DFT results

PBEsol ΔSCF on HSE06 geometries predicts that a Ga atom (bonded to 3 N at 1.95 to 2.00 Å; 1.9 Å from the defect's centre; 4.1 Å into the GaN from the interface at the N face (000-1) of GaN) at an N vacancy (charge 0; spin moment 1 μB; 3.6 Å into the GaN from the interface at the N face (000-1) of GaN) in a stack of epitaxial Al<sub>0.25</sub>Ga<sub>0.75</sub>N constrained to the in-plane lattice of its GaN(0001) substrate (remark: atoms' shifts narrowly missed their lab check; one small model of the interface; the alloy is an ordered stand-in) has a Ga 2p initial-state shift with respect to the average binding energy in the interior of the GaN without the defect of 0.35 eV.